Simulation summary

Formula	Symmetry	Case	Theory	r_min(Ir–Te), charge state q = +1 [angstrom]	Ir off-site displacement, q = +1 [angstrom]
2H-molybdenum ditelluride	P6_3/mmc	Ir dopant on a Mo site	r2SCAN+rVV10	2.60	0.34